Task: estimate the HSE06 result for HgPbSe₂ (space group P3m1, trigonal).
Answer: computed band gap 0.8 eV